Computed values

HSE06 run on AgZn2InTe4 (I-42m) finished: birefringence at 248 nm on HSE06's bands = 0.442, refractive index at 248 nm on HSE06's bands = 3.03
HSE06 run on tetragonal ordered Mg0.25Zn0.75Se (I-42m) finished: birefringence at 248 nm on HSE06's bands = 0.010, refractive index at 248 nm on HSE06's bands = 2.97
HSE06 run on Cu2SiTe2Se (Cmc21) finished: birefringence at 248 nm on HSE06's bands = 0.237, refractive index at 248 nm on HSE06's bands = 2.64
HSE06 run on triclinic Bi3SbO7 (P-1) finished: birefringence at 248 nm on HSE06's bands = 0.551, refractive index at 248 nm on HSE06's bands = 2.89